compound; system; theory; remark; per-cell infrared absorption intensity for light polarized normal to the surface [km/mol]
hydroxylated (101) face of α-cristobalite SiO₂ with 4.9 OH nm⁻² present as single silanols; "band of the bend of OH bonded to Si (mixed with the Si-O stretch of OH bonded to Si; motion of the slab's own bonds; 3 modes per cell) at the reacting site before the step O-H* + Si(nPr)(OMe)3 → O-Si(nPr)(OMe)2* + MeOH, cell area 1.6 nm²"; r²SCAN+rVV10; not checked against measurements; 2.8
Si(100)-(2×1):H with one H bonded to each Si of every dimer; band of the twist of CH2 bonded to C and N (one mode per cell) at the reacting site after the step Si-H* + Hf(NEtMe)4 → Si-NEtMe* + HfH(NEtMe)3, cell area 1.2 nm²; r²SCAN+rVV10; "not checked against measurements; the product may have lower forms"; 0.5